Calculated properties

* SiO₂ on Si₀.₇₅Ge₀.₂₅(110) with the in-plane lattice parameter of the Si₀.₇₅Ge₀.₂₅ fixed to that of Si, Si dangling bond (backed by three Si, a centre of the Pb family) with B in place of the Si near the interface, within Si₀.₇₅Ge₀.₂₅, 0.8 Å from interface no. 2: TASK (remark: one site in one model; shallow levels aren't counted) equilibrium charge state with EF = E_VBM of Si₀.₇₅Ge₀.₂₅ 0.00 e, charge state with the lowest formation energy for EF at the CBM of Si₀.₇₅Ge₀.₂₅ -1 e